DFT results

crystal & space group & system & theory & remark & ω$_{max}$(Γ) [cm⁻¹] \\
\hline
ordered Cd$_{0.5}$Zn$_{0.5}$Sn$_{0.5}$Ge$_{0.5}$S$_2$ & Pm, No. 6 & - & r²SCAN & without LO-TO splitting & 330 \\
Lu$_2$ZrIn & P4/mmm, No. 123 & lattice fixed to that of Sc$_2$ZrIn & GGA-PBEsol & without LO-TO splitting & 174 \\
Zr$_6$PtSi$_2$ & P$\bar{6}$2m, No. 189 & - & PET-MAD-S 1.6 (machine-learned potential) & without LO-TO splitting & 296 \\
La6N4SeS & C2/m & - & GGA-PBEsol & without LO-TO splitting & 370 \\
NaIrS2 & P-3m1 & - & GAM & without LO-TO splitting & 318 \\
AuBiOTe & Cmme & at 4.5 GPa & HSE & without LO-TO splitting & 395 \\
Pb5Se4Te & I4/mmm & - & GGA-PBEsol & without LO-TO splitting & 138 \\
Ru6ZnGaSn4 & P6/mmm & - & MACE-MPA-0 (machine-learned potential) & without LO-TO splitting & 252 \\
TaIr & P4/mmm & - & PET-OMAD-S (machine-learned potential) & without LO-TO splitting & 183 \\
AlB$_3$P$_3$As & Pm, No. 6 & - & GGA-PBEsol & without LO-TO splitting & 761 \\
YRh$_2$Ga$_3$ & P6/mmm, No. 191 & - & GGA-PBEsol & without LO-TO splitting & 290 \\
SnGeO3 & R-3 & - & rVV10 & without LO-TO splitting & 658 \\
YZn3Ru2 & Cmmm & - & PET-OMat-S (machine-learned potential) & without LO-TO splitting & 275 \\
Ta$_2$AlB & P6$_3$/mmc, No. 194 & - & HSE & without LO-TO splitting & 716 \\
InGa2N2As & Imm2 & +1.5% biaxial strain in the (001) plane & MACE-MPA-0 (machine-learned potential) & doubtful: it relaxed to a cell whose proportions differ from the given one's by over 8%; without LO-TO splitting & 438 \\
CH$_5$NO$_2$ & Pc, No. 7 & external pressure of 4 GPa & HSE06+D3(BJ) & without LO-TO splitting & 3340 \\